Computed values

Formula & System & Theory & Remark & Result \\
\hline
substrate-free ZrO$_{2}$ film 6 cation layers thick, cut parallel to the (111) plane of the monoclinic P21/c crystal & bare, doped with 2 N for O and 1 O vacancy per 49 Å² cell, dopants in the second cation layer & LDA on r2SCAN+rVV10 geometries & not checked against measurements; includes a lasting rearrangement of the host; includes a move of the O vacancy to the surface & nitrogen incorporation energy with uptake of NH$_{3}$ and release of H$_{2}$O 2.804 eV per N; Δ(E$_{vac}$,near − E$_{vac}$,far) on doping (faces near to and far from the dopants) -0.62 eV \\
vacuum-separated Hf$_{0.5}$Zr$_{0.5}$O$_{2}$ (001) slab containing 6 cation planes and constructed from the antipolar orthorhombic structure (space group Pbca) & indexed on a 10.0 × 5.2 × 5.1 Å cell, Hf and Zr in alternate planes, bare, doped with 2 N for O and 1 O vacancy per 53 Å² cell, dopants in the second cation layer & one-shot HSE06 on r2SCAN+rVV10 orbitals and geometries & not checked against measurements; includes a lasting rearrangement of the host; includes a move of the O vacancy to the surface & nitrogen incorporation energy with uptake of NH$_{3}$ and release of H$_{2}$O 2.379 eV per N \\
(100)-oriented freestanding β-Ga$_{2}$O$_{3}$ (C2/m) film 6 cation layers thick & indexed on a 12.2 × 3.0 × 5.8 Å cell, 2×1 cell, bare, doped with 2 N for O and 1 O vacancy per 35 Å² cell, dopants in the middle layers & r2SCAN+rVV10 & not checked against measurements & nitrogen incorporation energy with uptake of NH$_{3}$ and release of H$_{2}$O 2.400 eV per N; absolute change on doping in the vacuum-level difference between the two faces 1.26 eV \\